DFT results

CaPaCl6 (C2/m) by r²SCAN+rVV10 => electron effective mass m* 6.50 mₑ
Bi3AsTe6 (R3m, No. 160) by r²SCAN+rVV10 => electron effective mass m* 0.34 mₑ
Zn2Ca2LiP3 (P6_3/mmc, No. 194) by DFT-r2SCAN => electron effective mass m* 0.24 mₑ
CaV5O7 (P21/m) by r²SCAN+U => electron effective mass m* 3.00 mₑ